First-principles data

DFT-r2SCAN predicts that Nb2 Ru1 (P-3m1, trigonal) has a net magnetic moment μ of 0.00 μB/atom.
r2SCAN+U+rVV10 gives Fe3 Ga1 Li4 O8 (R-3m, rhombohedral) a B0 of 137 GPa.
r2SCAN+rVV10 gives Be7 Cd24 Cr1 Se32 (P-43m, cubic) a mean atomic volume of 25.4 Å³/atom.
r2SCAN+rVV10 predicts that Al1 Cs1 Te2 (I4/mcm, tetragonal) has a mean atomic volume of 36.7 Å³/atom.
DFT-r2SCAN predicts that Cu2 Si3 Zr2 (P4/nmm, tetragonal) has a net magnetic moment μ of 0.00 μB/atom.
DFT-r2SCAN gives C2 Cl9 Lu5 (P-1, triclinic) a mean atomic volume of 21.5 Å³/atom.
RPBE predicts that Ti2Ge (I4/mcm) (slab: large) (remark: −2.49 eV on another face) has an Ead of N using RPBE of -2.97 eV.
DFT-r2SCAN predicts that Zr2TiRh3 (Immm) has a formation energy E_f of the most favorable swap defect between two different elements of 0.48 eV.